Computed values

vdW-DF-cx predicts that the neutral point defect N_{i} in Ta2PdC (R-3m) (28-atom cell, from the pure elements) (remark: doubtful: it includes the strain energy of another functional's geometry) has a defect formation enthalpy ΔHf of -0.85 eV.